Simulation summary

crystal & space group & system & theory & remark & isotropic ²⁷Al hyperfine coupling a [MHz] & axial ²⁷Al hyperfine coupling b (A∥ = a + 2b) [MHz] \\
\hline
theta-Al2O3 & C2/m & O vacancy neighboring interstitial H, charge 0, spin 1/2, on the O site with 3 Al at a mean 1.79 Å, about Cs symmetry, nucleus: Al with 6 O at 1.85 to 2.00 Å, 3.25 Å from the atom with the most spin, mean of 2 alike & PBEsol on HSE06 geometries & this charge is never the stable one; the isotropic part lacks core polarization & 21.4 & 1.20 \\
wurtzite AlN & P6_3mc & Ca dopant on an Al site neighboring a N vacancy, charge +1, spin 1/2, about Cs symmetry, nucleus: Al with 4 N at 1.87 to 1.93 Å, 2.97 Å from the atom with the most spin, mean of 2 alike & r²SCAN on HSE06 geometries & the isotropic part lacks core polarization & 8.37 & 0.56 \\